{"formula": "Li3GeAs3Te7", "sg": "R3", "xc": "r2SCAN meta-GGA", "mean atomic volume [A^3/atom]": 26.9}
{"formula": "Sc₃S₄", "sg": "#65", "xc": "DFT (PBEsol)", "mean atomic volume [A^3/atom]": 19.2}
{"formula": "WMoO6", "sg": "C2", "xc": "r2SCAN+U", "mean atomic volume [A^3/atom]": 13.6}
{"formula": "Sr₃CaB₈O₁₆", "sg": "#3", "xc": "r2SCAN meta-GGA", "mean atomic volume [A^3/atom]": 11.9}